compound	symmetry	system	method	remark	result
surface reaction AlH(CH3)2_ads → Al(CH3)2_ads + H_ads on Al3Sc(111), Al/Sc termination	-	-	rev-vdW-DF2	-	transition-state Al–H bond length for the bond being broken 2.07 angstrom; absolute value of the transition-state imaginary frequency, frozen slab 64 cm^-1; q_Bader(ads) at the TS -0.76 e; change in forward activation energy on including zero-point energy -0.02 eV
Si (silicon)	-	nearest-neighbor Sb_Si–N_i pair, total magnetic moment 0 μB for q = +2 and 1 μB for q = +1	HSE06 + one-dimensional multiphonon theory	such values missed their lab check badly, and real capture can be far faster	direct multiphonon hole capture cross-section at 300 K, charge state +1 2.2e-16 cm²; direct multiphonon hole capture cross-section at 150 K, charge state +1 1.2e-16 cm²; direct multiphonon hole capture cross-section at 450 K, charge state +1 2.6e-16 cm²; direct multiphonon hole capture coefficient at 300 K for the defect in charge state +1 3.5e-09 cm³/s; Ea(σp) near 300 K, q = +1 before capture 0.01 eV
W	Im-3m	in uniaxial strain normal to (100), lateral lattice held	r²SCAN	past the first instability in r2SCAN	Cauchy stress at 36% tensile strain 55.2 GPa
initially clean Ni(100) after adsorption of 8.3 S atoms per nm²	-	reaction H2S(g) → S(surface) + H2(g), A = 0.96 nm² per surface cell	r²SCAN+rVV10	this method missed its lab check	ΔEr averaged over coverage from 0 to this value -2.48 eV
substrate-free HfO2 film 12 cation layers thick, cut parallel to the (001) plane of the tetragonal P42/nmc crystal	-	indexed with a = 3.6 Å, b = 3.6 Å, c = 5.2 Å, no adsorbates	r²SCAN+rVV10	the same calculation in HSE06 missed its lab check; the k-mesh can miss a band edge	bulk-referenced ionization potential (average of the two surfaces) 8.39 eV
a-Al2O3 slab with 7.2 surface OH per nm²	-	reaction Mo(cht)(CO)3 → Mo(cht)(CO)2* + CO (Mo(cht)(CO)3 = tricarbonyl(cycloheptatriene)molybdenum) at a full inhibitor layer of ethanol (bound by EtOH + OH* → C2H5O* + H2O; 5.4 per nm²), in-plane cell area 1.11 nm², pressure of the gas 10 Pa	transition-state theory on HSE06-D3(BJ)//r²SCAN+rVV10	not checked against measurements; from a constrained structure, not a true saddle; one patch of a glass that a learned potential made; the final products' energy is unknown; the slab has a lower form; with estimated vibrations	log10 of the net rate per site in s⁻¹ at 150 °C, ignoring competing reactions -59.2; log10 of the net rate per site in s⁻¹ at 250 °C, ignoring competing reactions -48.4; log10 of the net rate per site in s⁻¹ at 350 °C, ignoring competing reactions -40.9
reaction Mo(cyclo[CCHCHCHCHCH])(C6H6)* → Mo(C6H6)* + cyclo[CCHCHCHCHCH]* on Si-terminated tetragonal MoSi2(112)	-	-	optB88-vdW//rev-vdW-DF2	the same calculation in rev-vdW-DF2 missed its lab check; the path may rise further; only an estimate, as no saddle converged	intrinsic activation energy of the surface step, from the adsorbed reactant 0.67 eV
Cl solutes at the coherent Σ3 (112) twin, tilt axis [1-10], in bcc Mo	-	number of solute atoms per unit GB area = 1.37 nm⁻²	r²SCAN	this method missed its lab check	min. E_seg, E(most stable segregation site) − E(most stable site in bulk Mo) -0.63 eV
free-standing (0001) film of 6 cation layers cut from hexagonal (P-3m1) La2O3	-	indexed with a = 3.9 Å, b = 3.9 Å, c = 6.1 Å, no adsorbates	r²SCAN+rVV10	not checked against measurements	avg. cation Bader charge, cation layer no. 1 from surface, avg. of both faces 2.08 e; avg. cation Bader charge, cation layer no. 2 from surface, avg. of both faces 2.08 e; avg. cation Bader charge, cation layer no. 3 from surface, avg. of both faces 2.08 e
an O vacancy near the interface of amorphous HfO2 on amorphous Al2O3	-	0.9 Å into the amorphous Al2O3 from interface 1, total charge +1, reaction: H in the O vacancy → the vacancy + H on a nearby anion	HISS	one path at one site in one model; not checked against measurements	ETS − EIS 3.35 eV
gas-phase dissociative electron attachment e⁻ + IrMe2 → IrMe + CH3⁻	-	-	CCSD(T)//ωB97X-D3(BJ)	not checked against measurements	thermochemical threshold at 0 K 2.55 eV
Pca2₁ ZrO2 with 6.25% In on cation sites, compensated by vacancies on 1.56% of O sites	-	(001) film, 0% biaxial strain, Zr30In2O63 SQS cell, single domain, axis 1 = long axis, axis 3 ∥ P (fluorite reference)	r²SCAN	not checked against measurements	d33,eff of a clamped film along the film normal -3.18 pm/V
the bcc W(110) / L10 TiAl(101) junction	-	listed from the bottom up, matched at 12:6 surface cells, strained by up to 2.4%, close-packed rows parallel	GGA-PBEsol	the same calculation in r2SCAN missed its lab check; an idealized interface	work of adhesion of TiAl on W 4.89 J/m^2
clean Cu(111)	-	reaction CoCp2 → C10H9Co* + H* (by C-H scission; CoCp2 = bis(cyclopentadienyl)cobalt) at a full inhibitor layer of aniline (bound by aniline → C6H6N* + ½ H2; 5.4 per nm²), less one molecule per cell,, slab cell with a surface area of 1.48 nm²	r²SCAN+rVV10	an unconfirmed saddle	transition-state C–H distance (reacting atoms) 1.77 angstrom; transition-state H–Cu distance (reacting atoms) 1.64 angstrom; transition-state C–Cu distance (reacting atoms) 1.96 angstrom
Ru-substituted Mo3Si(110) (Si-terminated, one Si → Ru, site depth 3.2 Å)	-	-	rev-vdW-DF2	this method missed its lab check on pure metals	E_f(Ru_Si) with respect to solid Ru and Si 1.69 eV
clean Pt(111)	-	ordered monolayer of the thiol C8H18S (R-SH → RS* + ½ H2, R = octyl), 2-molecule cell, 4.28 molecules/nm²	rev-vdW-DF2	this kind of calculation missed its lab check; such tilts were far too large	average inclination of the tails to the substrate normal 39.5 deg
gas-phase reaction Zr(N(CH3)2)4 + SiH(NH2)3 → ZrH(N(CH3)2)3 + Si(NH2)3(N(CH3)2)	-	second reactant: a molecular model of a hydride on nitride; surface modeled: silicon nitride	PBE0-D3(BJ)//ωB97X-D3(BJ)	not checked against measurements	enthalpy change from reactants to products at 298 K 25.9 kJ mol⁻¹
amorphous In-Ga-Zn oxide (In:Ga:Zn = 3:1:2)	-	O atom (bonded to 1 In, 1 Ga and 1 Zn; 2.42 Å from the defect) at interstitial H (charge -1; as a hydroxyl; nearest metals In at 2.4 Å, In at 2.5 Å, Ga at 2.6 Å, Zn at 2.7 Å and Zn at 2.8 Å)	HSE06 on r²SCAN geometries	such values missed their lab check; a learned potential made the glass; metals trap two of the electrons, and in HSE06 such forms are almost never as stable as charge +1	C_Q (e²qQ/h) of ¹⁷O 5.36 MHz
aqueous-phase scission of the germanium–tin bond in Ge(OH)3-SnH3 (a molecular model for GeSn) by HF	-	associative pathway, 3 additional explicit waters, etchant concentration 1 mol/L	ωB97M-V/SMD//B3LYP-D4	this method missed its lab check	gas-phase electronic component of the free-energy barrier at 25 °C 70.0 kJ mol⁻¹; continuum solvation term of the activation Gibbs energy ΔG‡ at 25 °C 16.1 kJ mol⁻¹; ΔZPVE term in ΔG‡ (25 °C) -4.4 kJ mol⁻¹; thermal enthalpy correction to ΔG‡ (excluding ZPE) at 25 °C -1.3 kJ mol⁻¹; contribution of the entropy of activation to ΔG‡ at 25 °C (−TΔS‡) 54.5 kJ mol⁻¹
amorphous Ga2O3 (a-Ga2O3)	-	O atom (bonded to 3 Ga; 3.05 Å from the defect) at an O vacancy (charge +2; the missing O was bonded to 3 Ga; nearest metals Ga at 1.9 Å, Ga at 2.1 Å, Ga at 2.3 Å, Ga at 3.0 Å and Ga at 3.1 Å)	r²SCAN	not checked against measurements; a learned potential made the glass; includes a lasting rearrangement of the glass; without the cell's charged background, about 0.2 eV higher per unit of positive charge; with the core hole its sign may differ	initial-state ΔBE(O 1s) vs. the O mean in the defect-free film 0.34 eV; initial-state contribution to the O 1s binding energy shift, referenced to the same atom with no defect present 0.00 eV
dissociative electron ionisation of isolated Ni(C2H4)(CO)2 (products: Ni(CO)2, C2H4⁺, 2 e⁻)	-	-	PBE0-D3(BJ)//ωB97X-D3(BJ)	not checked against measurements	thermochemical threshold at 0 K 11.67 eV
amorphous indium gallium zinc oxide with an atomic ratio of In:Ga:Zn = 1:1:4	-	O atom (bonded to 1 Ga and 2 Zn; 3.49 Å from the defect) at an O vacancy holding one H (charge +1; as H on metal; the missing O was bonded to 4 Zn; nearest metals Zn at 2.1 Å, Zn at 2.3 Å, Zn at 2.4 Å, Zn at 2.6 Å and Zn at 3.3 Å)	r²SCAN	such values missed their lab check; a learned potential made the glass; includes a lasting rearrangement of the glass	C_Q (e²qQ/h) of ¹⁷O 4.66 MHz; η (EFG) 0.60
the gas-phase dissociative electron attachment e⁻ + 1-C4F8 → CF2CFCF2CF2⁻ + F	-	parent molecule: octafluoro-1-butene	r²SCAN-D4//ωB97X-D3(BJ)	not checked against measurements	thermochemical threshold at 0 K 3.45 eV
fragmentation pathway [CH2FI]⁺ → CH2I + [F]⁺ (gas phase)	-	-	ωB97M-V//ωB97X-D3(BJ)	not checked against measurements	ΔE of dissociation at 0 K 12.42 eV
loss of I⁻ from TiOI on gas-phase electron attachment to leave neutral TiO	-	-	ωB97M-V//ωB97X-D3(BJ)	not checked against measurements	thermochemical threshold at 0 K 0.37 eV
wurtzite AlN with Li on 4.17% of the cation sites and Si on 8.33% of the cation sites	-	stress-free, one quasi-random Al42Si4Li2N48 cell, single domain	HSE06	the same calculation in r2SCAN+rVV10 missed its lab check	d33 5.3 pm/V; d31 -2.2 pm/V; d15 -2.5 pm/V; effective piezoelectric coefficient d33,f of a clamped film along c 4.07 pm/V
near-interface Si DB (three O back bonds) in nitrided SiO2 on Si(110)	-	6.1 Å into the amorphous SiO2 from interface 1, total charge 0, reaction: Si• + H2 → Si-H + H	LC-ωPBE	one path at one site in one model; the same calculation in HSE06 missed its lab check	ETS − EIS 0.51 eV; back-reaction barrier, Eb,rev 0.24 eV; ΔE = E_final − E_initial 0.28 eV
NH3 adsorbed on ethylbenzene-precovered Ru(0001) (1.3 PhEt/nm²)	-	1.59 nm² cell, PhEt: ethylbenzene	optB88-vdW//rev-vdW-DF2	the same calculation in rev-vdW-DF2 missed its lab check on clean surfaces; the clean surface's cell may differ in width	weakening of adsorption relative to the clean surface (positive if weaker) 0.20 eV
the reaction Ir(MeCp)* → Ir* + (MeCp)* on Ir(111)	-	-	rev-vdW-DF2	this method missed its lab check; DFT didn't follow the whole path	intrinsic activation energy of the surface step, from the adsorbed reactant 1.25 eV
elementary step SiI2OCH3* + * → SiIOCH3* + I* on NbSi2(10-12) with Si termination	-	-	harmonic transition-state theory on optB88-vdW//rev-vdW-DF2	the same calculation in rev-vdW-DF2 missed its lab check on barriers	200 °C forward rate constant, log10(k/s⁻¹) 11.1; 300 °C forward rate constant, log10(k/s⁻¹) 11.3; 400 °C forward rate constant, log10(k/s⁻¹) 11.5
Ti at the Al/TiN coincidence interface (Al(111) ∥ TiN(111), Ti-terminated)	-	one solute atom per 0.90 nm², with TiN strained -1.7% and -1.7% to fit a 13:12 surface-cell match at 16.1° rotation	r²SCAN	not checked against measurements; an idealized interface, with no sites tried inside the TiN; may depend on the cell's size; the fracture surfaces are metastable; the conductor would break within itself first	free-surface segregation energy of a solute from a substitutional site in bulk Al to the TiN fracture surface (negative if bound) 1.70 eV
gaseous OsH2⁻	-	quartet, anion of: osmium dihydride	ωB97M-V//ωB97X-D3(BJ)	-	electronic spin-state splitting E_doublet − E_quartet 0.58 eV